First-principles data

Formula & Case & Theory & Remark & Result \\
\hline
BH3* → BH2* + H* on Mo(321) already carrying 3.0 × 10¹⁴ (CH3)3CN/cm² & surface cell area 1.67 nm² & RPBE//rev-vdW-DF2 & the layer rearranges into a lower form than its reference; the layer has a lower arrangement that the search missed; counts from the reactant's rearranged layer; the search may have missed a lower arrangement of the layer & activation barrier from the adsorbed reactant 0.02 eV; reverse activation barrier from the separately adsorbed products 0.75 eV \\
SiH3N(CH3)2* → N(CH3)2* + SiH3* on Si-terminated CoSi2(111) with 6.3 CH2CHCH2 nm⁻² preadsorbed & surface cell area 1.12 nm² & optB88-vdW//rev-vdW-DF2 & the same calculation in rev-vdW-DF2 missed its lab check on clean surfaces' barriers; the surface itself rearranges; the barrier may be too high, as the path starts above the reactants' lowest state; the layer rearranges into a higher form than its reference, and a lower one may exist; the search may have missed a lower arrangement of the layer; the barrier may be too low, as DFT didn't follow the whole path; a lower path may have been missed & activation barrier from the adsorbed reactant 6.96 eV \\
hydrogen loss from adsorbed CH2CHCHC (CH2CHCHC* → CHCHCHC* + H*) on the Si/Ti-terminated C54-TiSi2(131) slab with bulk axes a < b < c & - & RPBE//rev-vdW-DF2 & the barrier may be far too high, as the path may not begin at the reactant's lowest pose & activation barrier from the adsorbed reactant 1.24 eV \\
elementary step Ir(hfac)(CO)2* → Ir(hfac)(CO)* + CO* on O-precovered Ir(111) (5.0 O/nm²) & 1.61 nm² cell, hfac: hexafluoroacetylacetonate & optB88-vdW//rev-vdW-DF2 & the same calculation in rev-vdW-DF2 missed its lab check on clean surfaces' barriers & activation barrier from the adsorbed reactant 0.41 eV; energy of the transition state relative to the gas-phase reactant -2.08 eV; energy of the transition state less that on the clean surface, both relative to the gas 0.46 eV \\
reaction Hf(N(CH3)2)4(NH2)* → Hf(HN(CH3)2)(N(CH3)2)3(NH)* on Hf/N-terminated HfN(100) & - & optB88-vdW//rev-vdW-DF2 & the same calculation in rev-vdW-DF2 missed its lab check & activation barrier from the adsorbed reactant 1.20 eV \\
reaction Ni(EtCp)2* → Ni(EtCp)* + (EtCp)* on Ni(111) & - & RPBE//rev-vdW-DF2 & only an estimate, as no saddle converged; the reactant is unbound in this method, so this means little & activation barrier from the adsorbed reactant 1.02 eV \\
RhCl(CO)2* → Rh(CO)2* + Cl* on Rh(211) already carrying 7.5 × 10¹⁴ CO/cm² & surface cell area 1.07 nm² & rev-vdW-DF2 & this method missed its lab check on clean surfaces' barriers & activation barrier from the adsorbed reactant 0.64 eV \\
reaction Ta(N(CH3)2)4(NH3)* → Ta(HN(CH3)2)(N(CH3)2)3(NH2)* on N-terminated ε-TaN(10-11) & - & rev-vdW-DF2 & this method missed its lab check; a reactant or product has no intact minimum; further bonds break past the saddle & activation barrier from the adsorbed reactant 0.80 eV \\
the reaction Ni(tmeda)(C2H4)Cl* → Ni(tmeda)Cl* + C2H4* on Al-terminated Ni2Al3(10-11) & tmeda: tetramethylethylenediamine & RPBE//rev-vdW-DF2 & the saddle has no imaginary mode on a rigid slab & activation barrier from the adsorbed reactant 0.00 eV \\
CCHCHCHCCC* → CCHCHCHC* + C2* on Al/Ru-terminated RuAl(110) & - & optB88-vdW//rev-vdW-DF2 & the same calculation in rev-vdW-DF2 missed its lab check & activation barrier from the adsorbed reactant 0.71 eV \\
the reaction SiCl2F* → SiCl2* + F* on Si/Ti-terminated Ti5Si3(0001) & - & rev-vdW-DF2 & this method missed its lab check; the program warned about an electronic state; the barrier may be too low, as DFT didn't follow the whole path & activation barrier from the adsorbed reactant 0.72 eV \\
Al(CH3CH(CH2)CH3)Cl* → Al(CH3CH(CH2)CH3)* + Cl* on Al-terminated NiAl(100) & - & optB88-vdW//rev-vdW-DF2 & the same calculation in rev-vdW-DF2 missed its lab check & activation barrier from the adsorbed reactant 0.08 eV \\
cleavage of fluorine from surface-bound PF2, with PF and F both staying adsorbed, on Mo5Si3(110) terminated by silicon & - & r2SCAN+rVV10//rev-vdW-DF2 & the same calculation in rev-vdW-DF2 missed its lab check & activation barrier from the adsorbed reactant 0.93 eV \\
bond cleavage in HCOOH* yielding COOH* and H* on the (10-15) facet of Ru after preadsorption of 1.8 C5H4Et per nm² & surface cell area 1.69 nm² & optB88-vdW//rev-vdW-DF2 & the same calculation in rev-vdW-DF2 missed its lab check on clean surfaces' barriers; an adsorbed state may be short-lived; the saddle is mainly another motion than the bond's breaking & activation barrier from the adsorbed reactant 0.17 eV \\
reaction AlH3(N(CH3)3)* → AlH3* + N(CH3)3* on Al/Sc-terminated Al3Sc(111) precovered with 3.4 N(CH3)2 per nm² & surface cell area 1.16 nm² & rev-vdW-DF2 & this method missed its lab check on clean surfaces' barriers; the layer rearranges into a higher form than its reference, and a lower one may exist; an adsorbed state may be short-lived; only an estimate, as no saddle converged & activation barrier from the adsorbed reactant 0.46 eV \\
surface step Cu(CF3C(O)CC(CF3)O)_ads → Cu_ads + CF3C(O)CC(CF3)O_ads on Al/Cu-terminated θ-CuAl2(101) & - & r2SCAN+rVV10//rev-vdW-DF2 & the same calculation in rev-vdW-DF2 missed its lab check; an earlier saddle may be higher & activation barrier from the adsorbed reactant 0.55 eV \\
surface reaction cyclo[C(CH2CH3)(SiI3)CHCHCHCH]* -> cyclo[C(CH2CH3)(SiI2)CHCHCHCH]* + I* on mixed Ni–Si-terminated NiSi(010) (cell setting with b < a < c) & - & rev-vdW-DF2 & this method missed its lab check; the surface itself rearranges; further bonds break past the saddle & activation barrier from the adsorbed reactant 0.49 eV; energy of the transition state relative to the gas-phase reactant -1.68 eV \\
reaction C6H6* → CHCHCHCHCHCH* on the (111) surface of platinum & - & rev-vdW-DF2 & this method missed its lab check & activation barrier from the adsorbed reactant 1.90 eV; energy of the transition state relative to the gas-phase reactant -0.15 eV \\
the reaction SiH2I2* → SiHI2* + H* on Si-terminated IrSi(011) (axes b < a < c) precovered with 5.1 F per nm² & 1.57 nm² cell & optB88-vdW//rev-vdW-DF2 & the same calculation in rev-vdW-DF2 missed its lab check on clean surfaces' barriers; it may split as it lands; the saddle is mainly another motion than the bond's breaking & activation barrier from the adsorbed reactant 0.15 eV \\
dissociation of adsorbed SiH2(CH3)2 into adsorbed SiH(CH3)2 and H on W(110) & - & RPBE//rev-vdW-DF2 & it probably has a faster way to split & activation barrier from the adsorbed reactant 0.06 eV; energy of the transition state relative to the gas-phase reactant -1.33 eV \\
SiFN(CH3)2(ads) → SiN(CH3)2(ads) + F(ads) on HfSi(210) (Si termination, b < c < a setting) & - & RPBE//rev-vdW-DF2 & - & activation barrier from the adsorbed reactant 0.68 eV \\
dissociation of adsorbed CO into C* and O* on Si-terminated NbSi2(10-12) precovered with 13.7 Si atoms nm⁻² & surface cell area 1.53 nm² & RPBE//rev-vdW-DF2 & the surface itself rearranges; the layer has a lower arrangement that the search missed & activation barrier from the adsorbed reactant 0.81 eV \\
reaction Al(C2H5)2(MeCp)* → Al(C2H5)2* + (MeCp)* on Al-terminated D023-ZrAl3(110) & - & optB88-vdW//rev-vdW-DF2 & the same calculation in rev-vdW-DF2 missed its lab check; a reactant or product has no intact minimum & activation barrier from the adsorbed reactant 0.23 eV; energy of the transition state relative to the gas-phase reactant -1.07 eV \\
SiH2I2* → SiH2I* + I* step on Mo3Si(110) with Si termination and 5.9 I per nm² preadsorbed & surface cell area 1.35 nm² & optB88-vdW//rev-vdW-DF2 & the same calculation in rev-vdW-DF2 missed its lab check on clean surfaces' barriers; only an estimate, as no saddle converged & activation barrier from the adsorbed reactant 1.78 eV; reverse activation barrier from the separately adsorbed products 0.41 eV \\
bond cleavage in SiH2I2* yielding SiH2I* and I* on the Co/Si-terminated (100) facet of CoSi decorated with Si adatoms at 13.7 nm⁻² & surface cell area 1.17 nm² & r2SCAN+rVV10//rev-vdW-DF2 & the same calculation in rev-vdW-DF2 missed its lab check on clean surfaces' barriers; the slab's lower magnetic state isn't used & activation barrier from the adsorbed reactant 0.35 eV; reverse activation barrier from the separately adsorbed products 1.59 eV; energy of the transition state relative to the gas-phase reactant -0.26 eV \\
SiH3Cl* → SiH3* + Cl* on tetragonal WSi2(112), Si-terminated, 4.8 CH3 nm⁻² precoverage & surface cell area 1.24 nm² & RPBE//rev-vdW-DF2 & the barrier may be too high, as the path starts above the reactants' lowest state; the surface itself rearranges; the layer rearranges into a higher form than its reference, and a lower one may exist; DFT didn't follow the whole path; the reactant is unbound in this method, so this means little & activation barrier from the adsorbed reactant 2.34 eV \\
the reaction Al(Me-amd)Cl* → AlCl* + Me-amd* on Al/Cu-terminated η2-CuAl(001) (axes b < c < a) & Me-amd: N,N'-dimethylacetamidinate & rev-vdW-DF2 & this method missed its lab check; the saddle has no imaginary mode on a rigid slab & activation barrier from the adsorbed reactant 0.98 eV \\
reaction Ni(CH2CHCH2)2* → Ni(CH2CHCH2)* + CH2CHCH2* on Ni-terminated δ-Ni2Si(100) (axes b < a < c) precovered with 13.4 Si per nm² & surface cell area 1.05 nm² & optB88-vdW//rev-vdW-DF2 & the same calculation in rev-vdW-DF2 missed its lab check on clean surfaces' barriers; the surface itself rearranges & activation barrier from the adsorbed reactant 0.14 eV; energy of the transition state relative to the gas-phase reactant -2.70 eV \\
reaction Si3H8* → SiH3SiH2* + SiH3* on Si-terminated PtSi(011) (axes b < a < c) precovered with 3.8 CH3 per nm² & surface cell area 1.58 nm² & rev-vdW-DF2 & this method missed its lab check on clean surfaces' barriers & activation barrier from the adsorbed reactant 0.60 eV; reverse activation barrier from the separately adsorbed products 2.07 eV; energy of the transition state relative to the gas-phase reactant 0.07 eV; energy of the transition state less that on the clean surface, both relative to the gas -0.03 eV \\
CH4* → CH3* + H* on Al/Rh-terminated RhAl(110) with 7.9 CH3/nm² preadsorbed & surface cell area 1.01 nm² & RPBE//rev-vdW-DF2 & - & activation barrier from the adsorbed reactant 2.67 eV; reverse activation barrier from the separately adsorbed products 0.26 eV; energy of the transition state relative to the gas-phase reactant 2.72 eV; energy of the transition state less that on the clean surface, both relative to the gas 1.56 eV \\
reaction Si(CH3)2(OC(CF3)(CHC(CF3)(O)))* → hfac* + Si(CH3)2* on Cu(111) & hfac: hexafluoroacetylacetonate & rev-vdW-DF2 & this method missed its lab check; the top lies below the separated reactants or products & activation barrier from the adsorbed reactant 0.54 eV \\
decomposition of MoO2Br2* to MoO2Br* + Br* over silicon-terminated tetragonal MoSi2(112) with preadsorbed molybdenum (19.4 atoms/nm²) & surface cell area 1.24 nm² & optB88-vdW//rev-vdW-DF2 & the same calculation in rev-vdW-DF2 missed its lab check on clean surfaces' barriers; the surface itself rearranges; an adsorbed state may be short-lived; it may split as it lands; the layer rearranges into a lower form than its reference; only an estimate, as no saddle converged & activation barrier from the adsorbed reactant 0.13 eV \\